DFT results

| compound | system | functional | remark | result |
|---|---|---|---|---|
| amorphous InGaZnO_x (In/Ga/Zn molar ratio 1/4/1) | Ga atom (bonded to 5 O; 3.32 Å from the defect) at an O vacancy holding one H (charge -1; as H on metal; the missing O was bonded to 1 In and 2 Ga; nearest metals In at 1.7 Å, Ga at 1.9 Å, Ga at 1.9 Å, Ga at 3.2 Å and Ga at 3.6 Å) | LAK on r²SCAN geometries | such values missed their lab check; a learned potential made the glass; metals trap two of the electrons, and in HSE06 such forms are almost never as stable as charge +1; the sign means little, as η is near 1 | quadrupole interaction constant C_Q of the ⁷¹Ga nucleus -14.3 MHz |
| amorphous indium-gallium oxide (1:5 In:Ga) | Ga atom (bonded to 4 O; 3.52 Å from the defect) at an O vacancy holding two H (charge +2; as one H on metal and a hydroxyl; the missing O was bonded to 3 Ga; nearest metals Ga at 1.9 Å, Ga at 1.9 Å, Ga at 3.1 Å, Ga at 3.8 Å and Ga at 3.9 Å) | HSE06 on r²SCAN geometries | such values missed their lab check; a learned potential made the glass; the sign means little, as η is near 1 | quadrupole interaction constant C_Q of the ⁷¹Ga nucleus -19.5 MHz |
| amorphous indium-gallium oxide (1:2 In:Ga) | Ga atom (neighbours O at 1.85, 1.90, 2.04, 2.30 and 2.32 Å; H at 1.62 Å; nearest metal In at 2.96 Å; 1.62 Å from the defect) at interstitial H (charge -1; as H on metal; nearest metals Ga at 1.6 Å, In at 2.1 Å, Ga at 2.8 Å, Ga at 2.8 Å and Ga at 2.8 Å) | r2SCAN | such values missed their lab check; a learned potential made the glass; usually not the lowest form at this charge | quadrupole interaction constant C_Q of the ⁷¹Ga nucleus -32.0 MHz; asymmetry parameter of the nuclear quadrupole interaction 0.66 |
| amorphous Ga-Zn oxide (Ga:Zn = 2:1) | Ga atom (bonded to 4 O; 3.79 Å from the defect) at an O vacancy (charge +2; the missing O was bonded to 2 Ga and 1 Zn; nearest metals Ga at 2.0 Å, Ga at 2.4 Å, Zn at 2.9 Å, Ga at 3.0 Å and Zn at 3.7 Å) | r2SCAN | such values missed their lab check; a learned potential made the glass; includes a lasting rearrangement of the glass | quadrupole interaction constant C_Q of the ⁷¹Ga nucleus -17.9 MHz; asymmetry parameter of the nuclear quadrupole interaction 0.24 |
| amorphous InGaZnO_x (In/Ga/Zn molar ratio 3/2/1) | Ga atom (bonded to 4 O; 3.15 Å from the defect) at interstitial H (charge -1; as H on metal; nearest metals Zn at 1.8 Å, In at 1.9 Å, Ga at 2.6 Å, Ga at 3.0 Å and In at 3.0 Å) | HSE06 on r²SCAN geometries | such values missed their lab check; a learned potential made the glass; usually not the lowest form at this charge | quadrupole interaction constant C_Q of the ⁷¹Ga nucleus -12.3 MHz |
| amorphous InGaZnO_x (In/Ga/Zn molar ratio 1/2/1) | Ga atom (bonded to 4 O; 2.70 Å from the defect) at an O vacancy holding one H (charge +1; as H on metal; the missing O was bonded to 2 Ga and 1 Zn; nearest metals Ga at 1.6 Å, Zn at 2.6 Å, Ga at 2.7 Å, Ga at 2.9 Å and Ga at 3.1 Å) | r2SCAN | such values missed their lab check; a learned potential made the glass | quadrupole interaction constant C_Q of the ⁷¹Ga nucleus 28.0 MHz; asymmetry parameter of the nuclear quadrupole interaction 0.26 |
| Ga2O3 in the amorphous phase | Ga atom (bonded to 5 O; 2.53 Å from the defect) at interstitial H (charge -1; as a hydroxyl; nearest metals Ga at 2.5 Å, Ga at 2.5 Å, Ga at 2.8 Å, Ga at 2.9 Å and Ga at 3.1 Å) | LAK on r²SCAN geometries | such values missed their lab check; a learned potential made the glass; metals trap two of the electrons | quadrupole interaction constant C_Q of the ⁷¹Ga nucleus -22.4 MHz |
| amorphous Ga-Zn oxide (Ga:Zn = 5:1) | Ga atom (bonded to 4 O; 3.88 Å from the defect) at an O vacancy holding one H (charge +1; as H on metal; the missing O was bonded to 2 Ga and 1 Zn; nearest metals Ga at 1.8 Å, Ga at 2.2 Å, Zn at 2.4 Å, Ga at 2.9 Å and Ga at 3.1 Å) | r2SCAN | such values missed their lab check; a learned potential made the glass; the sign means little, as η is near 1 | quadrupole interaction constant C_Q of the ⁷¹Ga nucleus -10.4 MHz; asymmetry parameter of the nuclear quadrupole interaction 0.93 |
| amorphous InGaZnO_x (In/Ga/Zn molar ratio 2/3/1) | Ga atom (with a share of the trapped electrons; neighbours O at 1.86, 1.92, 2.01 and 2.35 Å; nearest metal In at 2.76 Å; 3.54 Å from the defect) at an O vacancy holding one H (charge -1; as H on metal; the missing O was bonded to 2 In, 1 Ga and 1 Zn; nearest metals In at 2.1 Å, Zn at 2.1 Å, Ga at 2.3 Å, In at 2.9 Å and Ga at 3.4 Å) | HSE06 on r²SCAN geometries | such values missed their lab check; a learned potential made the glass; it may ionize in a larger cell; metals trap two of the electrons, and in HSE06 such forms are almost never as stable as charge +1 | quadrupole interaction constant C_Q of the ⁷¹Ga nucleus -10.1 MHz; asymmetry parameter of the nuclear quadrupole interaction 0.62 |